First-principles data

formula, symmetry, case, method, result
Ru2PtNi, Cmmm, "+2.4% biaxial strain in the (100) plane, other dimensions held", GGA-PBEsol, resistivity at 300 K 18 μΩ cm
Zr3Nb5Pd2, Amm2, -, GGA-PBEsol, computed band gap 0.0 eV